First-principles data

Compound  Space group  System  Functional  Remark  top zone-centre optical mode [1/cm]
titanium  P6/mmm  +1% [11-20] uniaxial strain, lateral dimensions fixed  PET-OMAD-S (machine-learned potential)  without LO-TO splitting  204
BeKSb  P6_3/mmc  -  PET-MAD-S 1.6 (machine-learned potential)  without LO-TO splitting  485
GaSc2Y2N5  R3m  -  SevenNet-l3i5 (machine-learned potential)  without LO-TO splitting  608
1T-tin diselenide  -  -1.5% uniaxial deformation along [0001]  PBE+D3(BJ)  without LO-TO splitting  238
CsHgIBr2  P4/mmm  -  PET-OMAD-S (machine-learned potential)  without LO-TO splitting  142
SnPtHf  F-43m  -  r2SCAN meta-GGA  without LO-TO splitting  173
HfZrO4  P-4m2  +3% biaxial strain in the (100) plane, other dimensions held  GGA-PBEsol  without LO-TO splitting  618
ordered Cd0.5Zn0.5Te  P3m1  under biaxial strain of -2.4% in the (0001) plane  PBEsol+U  without LO-TO splitting  181
marcasite-type ruthenium diantimonide  -  under biaxial strain of -1% in the (001) plane  GGA-PBEsol  without LO-TO splitting  259
ordered Mg0.5Zn0.5S  P3m1  -  GGA-PBE  without LO-TO splitting  352
HfFe2V  Fm-3m  -  GGA-PBEsol  without LO-TO splitting  221
AlTa  P4/mmm  -  GGA-PBEsol  without LO-TO splitting  303